formula; space group; case; method; lowest zone-centre optic mode frequency (negative when imaginary) [cm^-1]
L10 VPt; -; +4.5% biaxial strain parallel to (100); HSE06 hybrid DFT; 131.1
InSiTe3; P-31m; -2.4% uniaxial strain along [1-100], other dimensions held; MACE-MPA-0+D3(BJ) (machine-learned potential); 31.45
AgCuAl2Se4; I-4; at 4 GPa; DFT (PBEsol); 28.45
TiPt₃S₃Se₅; #6; constrained to the ZrPt₃S₃Se₅ lattice; r²SCAN+D3(BJ); -26.84